DFT results

Ce3ZrO8 [C2/m], biaxially strained by -1.5% in the (100) plane; GGA-PBEsol; total energy per atom referenced to zero strain 4.831 meV/atom; ⟨σ_∥⟩ (tension positive) -4.194 GPa
ordered In0.5Al0.25Ga0.25As [Pm], biaxially strained by +0.75% in the (010) plane; GGA-PBE; total energy per atom referenced to zero strain 0.788 meV/atom; ⟨σ_∥⟩ (tension positive) 0.778 GPa
ordered Mg1.5Zn0.5SiO4 [R-3m], biaxially strained by +2.4% in the (0001) plane; rigid-ion Morse (force field); total energy per atom referenced to zero strain 11.96 meV/atom; ⟨σ_∥⟩ (tension positive) 7.946 GPa
Al2NP [R3m], +1% [1-100] uniaxial strain, lateral dimensions fixed; DFT-LDA; total energy per atom referenced to zero strain 0.703 meV/atom; uniaxial normal stress (compression negative) 1.706 GPa
GeSi11 [Pmm2], uniaxially strained by +2% along [010]; MACE-MPA-0 (machine-learned potential); total energy per atom referenced to zero strain 3.146 meV/atom; uniaxial normal stress (compression negative) 2.442 GPa
ordered In0.5Al0.5As0.5Sb0.5 [R3m], uniaxially strained by -0.5% along [0001]; PET-OMAD-S (machine-learned potential); total energy per atom referenced to zero strain 0.191 meV/atom; uniaxial normal stress (compression negative) -0.415 GPa
Cd3Se2Te [Cmc21], -3.6% uniaxial strain along [100]; GGA-PBEsol; total energy per atom referenced to zero strain 5.259 meV/atom; uniaxial normal stress (compression negative) -1.559 GPa
Cu10Hg2Sb4S13 [I-42m], biaxially strained by -2% in the (001) plane; GGA-PBEsol; total energy per atom referenced to zero strain 4.285 meV/atom; ⟨σ_∥⟩ (tension positive) -1.613 GPa
NiSi3P4 [I-42m], +4.5% uniaxial strain along [110]; DFT-LDA; total energy per atom referenced to zero strain 16.30 meV/atom; uniaxial normal stress (compression negative) 6.602 GPa
GeSi2O6 [C222], uniaxially strained by +1% along [001]; GGA-PBEsol; total energy per atom referenced to zero strain 0.332 meV/atom; uniaxial normal stress (compression negative) 0.796 GPa
NbW3 [Cmmm], biaxially strained by +3% in the (001) plane; MACE-MPA-0 (machine-learned potential); total energy per atom referenced to zero strain 40.49 meV/atom; ⟨σ_∥⟩ (tension positive) 12.11 GPa
CoPd [P-6m2], -1.5% uniaxial strain along [0001]; EAM (force field); total energy per atom referenced to zero strain 1.669 meV/atom; uniaxial normal stress (compression negative) -2.707 GPa